First-principles data

At the r2SCAN with the coupling to phonons level, Zr3TiN4 (space group R-3m, #166) shows a r2SCAN electronic specific heat coefficient γ, including any spin-orbit correction of 11.92 mJ/(mol K²).
At the HSE06 level, Ca2HfO4 (space group Pbam, #55) shows a HSE06 maximum zone-center phonon frequency without the non-analytical term correction of 670 cm-1, a HSE06 integrated intensity of the strongest infrared band of 1833 km/mol per formula unit, a total IR intensity per unit volume (HSE06) of 60.08 km/mol per Å³, a HSE06 intensity of the strongest IR band as a share of the total IR intensity of 33 % and a frequency ω of the mode with the highest IR intensity at the HSE06 level of 291 cm-1.
At the r2SCAN level, Mg3InO4 (space group Pm-3m, #221) shows an optical transmission window width above the lowest-energy plasmon of 0.03 eV, a width of the photon-energy interval showing hyperbolic behaviour of 0.00 eV, a chroma in the L*a*b* color space of 67, a L* of 56, an a* (redness/greenness) of 7 and a b* component in CIE L*a*b* color space of 67.
According to r2SCAN, Ag2GaBTe4 (space group I-4, #82) has a volumetric mass density of 6.10 g cm⁻³, an energy relative to competing phases of 92 meV per atom and an E_coh per atom of 3.08 eV per atom.
At the r2SCAN level, Bi3IrO7 (space group Cmcm, #63) (remark: the magnetic order is undecided) shows a magnetization M of 0.07 μ_B/atom.
According to r2SCAN, W2ReC3 (space group P63/mmc) has a volumetric mass density of 15.90 g cm⁻³, an energy relative to competing phases of 113 meV per atom, an E_coh per atom of 7.75 eV per atom and a density of states at the Fermi level of 0.18 per eV per atom.
At the r2SCAN level, AlTaN2 (space group P6_3/mmc, #194) shows a bulk modulus K of 321 GPa.
According to r2SCAN+rVV10, MoAs2Te2 (space group P3m1, #156) (temperature: 300) has a c-axis κ_lat at 300 K from first-principles Boltzmann transport (r²SCAN) of 0.44 W/m-K.